DFT results

glassy InGaZnO₄, O atom (bonded to 2 In, 1 Ga and 1 Zn at 1.86 to 2.34 Å), sample 6, generated by quenching, no defect introduced by HSE06 on r2SCAN geometries (remark: such values missed their lab check; a learned potential made the glass) -> ¹⁷O NMR quadrupolar coupling parameter C_Q -3.59 MHz